According to optB88-vdW//rev-vdW-DF2, the surface reaction cyclo[CH2CHCHCHCHCH](ads) → C6H6(ads) + H(ads) on Ir(211) (remark: the same calculation in rev-vdW-DF2 missed its lab check) has an activation barrier from the adsorbed reactant of 0.69 eV.
At the RPBE//rev-vdW-DF2 level, the dissociation step *Ru(CH2CHCH2)2 → *Ru(CH2CHCH2) + *CH2CHCH2 on the (0001) facet of Ru (remark: the barrier may be far too high, as the path may not begin at the reactant's lowest pose) shows an activation barrier from the adsorbed reactant of 0.33 eV.